DFT results

formula & space group & case & method & remark & net spin magnetic moment per cell [μB] & largest local spin magnetic moment μ$_{spin}$ [μB] \\
\hline
LiTaIrAl & F-43m & neutral Ta-on-Li antisite, 32-atom cell & PBEsol & doubtful: the moment doesn't fit the electron count, so bands are partly filled on this k-mesh & 1.627 & 0.508 \\
triclinic NbGa$_{5}$Se$_{9}$ & P1 & mid pair & r2SCAN+D3(BJ) & - & 4 & 1.233 \\
orthorhombic Zn$_{3}$Ga$_{2}$Si$_{3}$N$_{8}$ & Cmm2 & neutral missing nitrogen atom (VN) (next to 1 Ga, 1 Si and 2 Zn), 32 atoms per supercell & HSE06 & doubtful & 0.000 & 0.000 \\
KReO4 & I41/a & neutral K vacancy, 24-atom cell & PBEsol & - & 1 & 0.095 \\
orthorhombic Rb$_{2}$PdP$_{2}$ & Cmcm & neutral phosphorus self-interstitial (P$_\text{i}$), 30 atoms per supercell & SCAN+rVV10 & - & 1 & 0.205 \\
beta-InSe & - & tellurium-on-indium substitution (TeIn), 1 in every 16 substituted & LDA & - & 0.998 & 0.209 \\
La2FeCoO6 & R-3 & Pb substituting for Co, 1 in 4 & mTASK & - & 31 & 4.264 \\
monoclinic ordered In$_{0.375}$Ga$_{0.625}$N & Pm & neutral missing gallium atom (VGa) (site 4 of 5), 32 atoms per supercell & PBEsol & doubtful: the moment doesn't fit the electron count, so bands are partly filled on this k-mesh & 2.625 & 0.502 \\
rhombohedral NiO & R-3m & vanadium-on-nickel substitution, 1 in every 26 substituted & AK13 & - & 1.006 & 2.470 \\
hexagonal NaBeSb & P6$_{3}$/mmc & germanium-on-antimony substitution (GeSb), 1 in every 8 substituted & HSEsol & doubtful & 0.000 & 0.000 \\
PbFCl-type LaSF & - & phosphorus-on-sulfur substitution (PS), 1 in every 8 substituted & PBEsol & - & 1 & 0.540 \\
beta-PbO$_{2}$ & - & copper-on-lead substitution (CuPb), 1 in every 8 substituted & PBEsol+U & doubtful & 0.991 & 0.262 \\